DFT results

1. CuH2NaS2 (Pm): SCAN hole mass (harmonic mean over directions) 0.676 m_e
2. C2N2O6S2 (C2/c), at 1.5 GPa: r2SCAN+D3(BJ)-ATM (remark: doubtful) hole mass (harmonic mean over directions) 7.363 m_e